DFT results

| formula | space group | system | functional | remark | result |
|---|---|---|---|---|---|
| HfZrN2 | P4/mmm | - | phonons alone in r²SCAN, at 300 K | - | electron λ_mfp (300 K, r2SCAN) 4.6 nm |
| cubic CeO2 | - | - | HSE06 | - | net magnetic moment μ 0.00 μB per atom |
| double perovskite Ba2NiMoO6 (111) surface | - | - | r²SCAN+U | may be polar | γ_surf 1.55 J/m^2 |
| SnTe2 (0001) surface | P-3m1 | - | r²SCAN+rVV10 | - | γ_surf 0.16 J/m^2 |
| Ru5CuAl6 | Immm | - | r²SCAN | - | shear modulus μ 115 GPa; E 290 GPa |
| Al2GeS | I-42d | - | HSE06, on the structure from r²SCANh | - | electronic contribution to the relative permittivity at the HSE06 level 8.67 |
| Mg4ZnSe5 (010) surface | Cmc2_1 | - | r²SCAN | - | γ_surf 0.44 J/m^2 |
| Ca4Nb25O40 | P2/m | - | r²SCAN | - | lowest optical phonon frequency at Γ 13 cm-1; ω_max(Γ) without LO-TO splitting 635 cm-1 |
| Sr2Ti3O8 | C2/m | - | G0W0 with spin-orbit coupling | - | calculated band gap E_g 3.67 eV |
| Y5SiS4 (310) surface | I4/m | - | r²SCAN | - | work function Φ 2.58 eV |
| Zr8O3N | C2/m | - | Boltzmann equation in r²SCAN | - | relative coherence contribution to the lattice thermal conductivity at 300 K (BTE, r2SCAN) 1.65 %; r2SCAN Boltzmann-equation mean phonon linewidth relative to frequency at 300 K 0.93 % |
| TeO3 | R-3c | - | r²SCAN+rVV10 | - | incompressibility 119 GPa |
| Ba2MgH6 | P-3m1 | gap: G0W0, wavelength: 589, thickness: 500 | r²SCAN | - | calculated Kane energy parameter of the lowest vertical band-to-band transition 0.00 eV |
| LaThN2 | R-3m | - | Eliashberg theory (on r²SCAN's linear response, with PBEsol's spin-orbit correction) | - | r2SCAN electronic specific heat coefficient γ, including any spin-orbit correction 4.67 mJ/(mol K²); anisotropic Eliashberg T_c (r2SCAN, with any spin-orbit correction) 1.5 K; total EPC strength 0.475; superconducting critical temperature T_c (isotropic Migdal–Eliashberg, r2SCAN, with any spin–orbit coupling correction) 1.4 K; clean-limit London penetration depth (r2SCAN, with any spin-orbit correction) 50 nm; r2SCAN superconducting coherence length in the clean limit, including any spin-orbit correction 465 nm |
| GdAlO3 perovskite | Pnma | - | r²SCAN | - | phonon mean free path at which the normalized cumulative κ_L reaches 0.5 (BTE with r2SCAN, T = 300 K) 82.9 nm; τ_4ph⁻¹/τ_tot⁻¹ for heat-carrying modes (r2SCAN-BTE, T = 300 K) 5.0 % |
| CaSe | F-43m | - | DD-RSH-CAM with spin-orbit coupling | - | offset of the lowest direct gap above the band gap calculated with DD-RSH-CAM 0.06 eV |